Computed values

HSE06 gives an interstitial O atom near the interface of a GeO2 layer on Ge(001) (3.8 Å into the Ge from interface 1, bonded to 2 Ge at charge 0) (remark: one site in one model; shallow levels aren't counted) a stable charge state throughout the Ge band gap of 0.00 e.